Computed values

Experimentally, SnSe2 (P-3m1) has an electron affinity of 5.18 eV (n-type). PBE+D3(BJ) predicts that an ultrathin sheet of 1T-SnSe2 (P-3m1) (1L nanosheet) has an E_vac − E_CBM of 5.18 eV.
r2SCAN meta-GGA gives neutral antisite Zn on the Pb sublattice in RuPdZnPb (P4mm) (vs. pure elements, 32 atoms/cell) (remark: doubtful: it includes the strain energy of another functional's geometry) a ΔE_f of -1.05 eV.
DFT (PBE) predicts that the neutral N self-interstitial in HfZrN2 (P-6m2) (36-atom supercell) has a N(E) within ~0.4 eV of E_F of 0.245 states/eV per atom.
r2SCAN meta-GGA gives neutral antisite As on the Ga sublattice (site 2 of 2) in GaAlAs2 (R3m) (32-atom supercell) a calculated HOMO-LUMO energy gap ΔE_HL of 0.175 eV.
SCAN gives the (11-20) surface of CuPt-ordered In2PAs (R3m) (8.5 Å film) a VBM depth below vacuum of 5.26 eV.
PBE+D3(BJ) gives an ultrathin sheet of CdZnCl4 (C2/m) (1L nanosheet) an E_vac − E_CBM of 3.74 eV.
r2SCAN meta-GGA gives RbTiPBr2 (P-6m2) a N(E) within ~0.4 eV of E_F of 0.267 states/eV per atom.
DFT (PBE) gives a neutral Nb vacancy (site 2 of 2) in Nb3SnS8 (Imm2) (24-atom supercell) (remark: doubtful) a N(E) within ~0.4 eV of E_F of 0.458 states/eV per atom.
r2SCAN meta-GGA predicts that As on the Te site (site 2 of 3) in VMoSTe3 (P3m1) (sublattice concentration 1/12) (remark: doubtful: it includes the strain energy of another functional's geometry) has a substitutional energy of 0.75 eV.
PBE+D3(BJ) predicts that an ultrathin sheet of WMoS2Se2 (Pm) (thickness of 2 layers) (remark: doubtful) has a VBM depth below vacuum of 4.50 eV.
PBE0@PBE predicts that SiGe2N4 (P2_1/m) has a calculated energy gap of 5.13 eV.
In the lab, MgTiO3 (geikielite, R-3) shows a density of 3.895 g/cm³ (299 K, X-ray cell volume). DFT (PBEsol) gives MgTiO3 (R32) a mass density of 3.928 g/cc, a mean nearest-neighbour distance of 1.968 angstrom, a lattice parameter a of 5.084 angstrom, a lattice parameter c of 13.62 angstrom and an average distance from Ti to its 6 nearest neighbors of 1.971 angstrom.